First-principles data

r2SCAN+U predicts that rhombohedral Rb2CuNi3F12 [R-3m, no. 166] has a nearest neighbours (Cu–F) of 1.89 Å, a nearest neighbours (Ni–F) of 1.91 Å and a nearest neighbours (Rb–F) of 3.05 Å.
r2SCAN meta-GGA predicts that Ca3Ag8Zn [R3m] has a nearest neighbours (Ag–Ag) of 2.79 Å, a nearest neighbours (Ag–Zn) of 2.97 Å and a nearest neighbours (Ca–Ag) of 3.13 Å.
r2SCAN meta-GGA predicts that tetragonal HfZrBi [P4/nmm, no. 129] has a nearest neighbours (Hf–Hf) of 2.92 Å and a nearest neighbours (Zr–Bi) of 3.00 Å.
r2SCAN+rVV10 predicts that GaAlS3 [C2/m] has a nearest neighbours (Ga–S) of 2.18 Å and a nearest neighbours (Al–S) of 2.32 Å.
r2SCAN+rVV10 predicts that monoclinic C2H8AgClN2O4 [P21/c, no. 14] has a nearest neighbours (N–H) of 1.02 Å, a nearest neighbours (C–H) of 1.09 Å, a nearest neighbours (O–Cl) of 1.44 Å and a nearest neighbours (Ag–N) of 2.15 Å.
r2SCAN meta-GGA gives orthorhombic Y2In [Cmcm, no. 63] a nearest neighbours (Y–In) of 3.17 Å.
r2SCAN meta-GGA gives orthorhombic CsGeF5 [Imma, no. 74] a nearest neighbours (Ge–F) of 1.76 Å and a nearest neighbours (Cs–F) of 3.02 Å.
r2SCAN meta-GGA predicts that monoclinic CuV2Se4 [Pm, no. 6] has a nearest neighbours (Cu–Se) of 2.33 Å and a nearest neighbours (V–Se) of 2.42 Å.
r2SCAN meta-GGA predicts that monoclinic CePa2Pu3N6 [C2/m, no. 12] has a nearest neighbours (Pa–N) of 2.39 Å, a nearest neighbours (Ce–N) of 2.50 Å and a nearest neighbours (Pu–N) of 2.50 Å.
r2SCAN+U gives trigonal LiTl3Cr2Cl9 [P-3m1, no. 164] a nearest neighbours (Cr–Cl) of 2.38 Å, a nearest neighbours (Li–Cl) of 2.54 Å and a nearest neighbours (Tl–Cl) of 3.39 Å.
r2SCAN meta-GGA gives tetragonal Ca3Ag2Zn [P4/mmm, no. 123] a nearest neighbours (Ca–Zn) of 3.16 Å and a nearest neighbours (Ca–Ag) of 3.19 Å.
r2SCAN meta-GGA predicts that LaIr5 [P6/mmm] has a nearest neighbours (Ir–Ir) of 2.65 Å and a nearest neighbours (La–Ir) of 3.09 Å.
r2SCAN meta-GGA gives Ce5NiPb3 [P63/mcm] a nearest neighbours (Ce–Ni) of 2.86 Å and a nearest neighbours (Ce–Pb) of 3.31 Å.
r2SCAN+U predicts that cubic BiCu3O4 [Pm-3n, no. 223] has a nearest neighbours (Cu–O) of 2.02 Å and a nearest neighbours (Bi–O) of 2.47 Å.
r2SCAN meta-GGA predicts that Sr3OsN3 [Cmcm] has a nearest neighbours (Os–N) of 1.87 Å and a nearest neighbours (Sr–N) of 2.51 Å.
r2SCAN+rVV10 gives Cs2PuO2Br4 [C2/m] a nearest neighbours (Pu–O) of 1.74 Å, a nearest neighbours (Pu–Br) of 2.82 Å and a nearest neighbours (Cs–O) of 3.45 Å.
r2SCAN+rVV10 predicts that monoclinic Rb2Ba2US6 [C2/m, no. 12] has a nearest neighbours (U–S) of 2.56 Å, a nearest neighbours (Ba–S) of 3.10 Å and a nearest neighbours (Rb–S) of 3.30 Å.
r2SCAN meta-GGA gives tetragonal Ba2CuGa7 [P-4m2, no. 115] a nearest neighbours (Cu–Ga) of 2.59 Å, a nearest neighbours (Ga–Ga) of 2.59 Å and a nearest neighbours (Ba–Ga) of 3.42 Å.
r2SCAN+rVV10 predicts that C14H10N2O9Re2 [P-1] has a nearest neighbours (N–H) of 1.01 Å, a nearest neighbours (H–C) of 1.09 Å, a nearest neighbours (C–O) of 1.14 Å, a nearest neighbours (N–C) of 1.34 Å and a nearest neighbours (Re–C) of 1.91 Å.
r2SCAN+rVV10 gives monoclinic AlI3 (aluminum iodide) [P21/c, no. 14] a nearest neighbours (Al–I) of 2.48 Å.
r2SCAN meta-GGA gives monoclinic Na2ThPuN4 [P2/m, no. 10] a nearest neighbours (Pu–N) of 2.03 Å, a nearest neighbours (Th–N) of 2.35 Å and a nearest neighbours (Na–N) of 2.61 Å.
r2SCAN+U predicts that K2Cu3CoF12 [P-1] has a nearest neighbours (Co–F) of 1.79 Å, a nearest neighbours (Cu–F) of 1.86 Å and a nearest neighbours (K–F) of 2.57 Å.
r2SCAN meta-GGA gives orthorhombic Y2NiPtSi4 [Amm2, no. 38] a nearest neighbours (Ni–Si) of 2.26 Å, a nearest neighbours (Pt–Si) of 2.37 Å and a nearest neighbours (Y–Si) of 3.05 Å.
r2SCAN+U gives monoclinic LaNiF7 [P21/c, no. 14] a nearest neighbours (Ni–F) of 1.77 Å and a nearest neighbours (La–F) of 2.30 Å.
r2SCAN meta-GGA predicts that monoclinic La2PdAl2 [C2/m, no. 12] has a nearest neighbours (Pd–Al) of 2.57 Å, a nearest neighbours (La–Pd) of 3.17 Å and a nearest neighbours (La–Al) of 3.18 Å.
r2SCAN meta-GGA predicts that orthorhombic SrScNi10 [Pmmm, no. 47] has a nearest neighbours (Ni–Ni) of 2.35 Å, a nearest neighbours (Sc–Ni) of 2.65 Å and a nearest neighbours (Sr–Ni) of 2.88 Å.
r2SCAN+rVV10 gives monoclinic C7H4N2O2S2 [P21/c, no. 14] a nearest neighbours (H–N) of 1.03 Å, a nearest neighbours (C–H) of 1.08 Å, a nearest neighbours (O–N) of 1.23 Å, a nearest neighbours (C–N) of 1.35 Å, a nearest neighbours (C–C) of 1.38 Å and a nearest neighbours (C–S) of 1.66 Å.
r2SCAN meta-GGA gives hexagonal ThMgHg [P-62m, no. 189] a nearest neighbours (Mg–Hg) of 2.93 Å and a nearest neighbours (Th–Hg) of 3.20 Å.
r2SCAN meta-GGA predicts that tetragonal YScZn [P4/nmm, no. 129] has a nearest neighbours (Sc–Zn) of 2.77 Å and a nearest neighbours (Y–Zn) of 2.81 Å.
r2SCAN meta-GGA gives orthorhombic VW4Mo4 [Fmmm, no. 69] a nearest neighbours (V–Mo) of 2.71 Å and a nearest neighbours (W–W) of 2.71 Å.
r2SCAN+rVV10 gives monoclinic Pb3SeS2 [C2/c, no. 15] a nearest neighbours (Pb–S) of 2.94 Å and a nearest neighbours (Pb–Se) of 3.03 Å.
r2SCAN+rVV10 predicts that Cs5OCl2F [Cmc21] has a nearest neighbours (Cs–F) of 2.68 Å, a nearest neighbours (Cs–O) of 2.77 Å and a nearest neighbours (Cs–Cl) of 3.36 Å.